Compound & Space group & System & Theory & Remark & Surface energy per unit area [J m-2] \\
\hline
SnSi$_3$CGe$_3$ & Cm & (010) slab, 9.6 Å slab & DFT-PBE & doubtful: it includes the strain energy of another functional's geometry & 1.1 \\